First-principles data

| Formula | Space group | Theory | Result | experiment |
|---|---|---|---|---|
| LaIr₃B₂ | #191 | r2SCAN | total e–ph coupling constant 0.86; partial λ of the lowest three phonon branches relative to λ_tot 72 %; superconducting transition temperature 4.0 K; superconducting Tc from anisotropic theory 5.3 K; superconducting transition temperature from the McMillan formula 4.5 K; T_c^AD 4.8 K | superconducting temperature = 1.65 K (CaCu5 type (hP6)) |
| BaSr₂(AsO₄)₂ | #166 | r2SCAN | E_above_hull 10 meV atom⁻¹; cohesive energy 5.13 eV/atom; D_calc 5.23 g/cm^3 | - |